First-principles data

ScB₃P₄ (space group No. 160), external pressure of 3 GPa by PBE -> lattice parameter a 3.191 Å, unit cell dimension c 37.09 Å, mass density 3.066 g/cm^3, ⟨dNN⟩ 2.031 Å, average distance from the Sc site to the atoms in its nearest-neighbour shell 2.638 Å